crystal & space group & system & functional & result \\
\hline
PbZrN2 & P3m1, #156 & - & PBE+D3(BJ) & conduction-band effective mass 0.38 m_e \\
Hf3Zr2CN4 & R3m & -1% biaxial strain in the (10-10) plane & PBEsol & volume per atom 11.6 Å³/atom \\
CaF2-type CoSi2 & - & +1.6% (001) biaxial strain, out-of-plane dimension fixed & PBEsol & minimum optical phonon frequency ω_min at the Γ point (imaginary modes negative) 313.9 1/cm \\
NbAg & Pm-3m, #221 & - & PBE & calculated density 9.232 g cm⁻³; average nearest-neighbor distance 2.863 Å; lattice constant a 3.305 Å; mean bond length between the Ag site and its 8 nearest neighbours 2.863 Å \\